Computed values

Formula	Symmetry	Method	Shear modulus [GPa]	Young's modulus [GPa]	Poisson ratio	Density [g/cm³]	Hydrostatic bulk modulus [GPa]	Universal anisotropy index
Cu₂SiSeS₂	Imm2	r²SCAN	36.1	94.5	0.31	4.46	81.8	0.72
Al₂CuV	P4/mmm	r²SCAN	71.0	179	0.26	5.13	122	3.7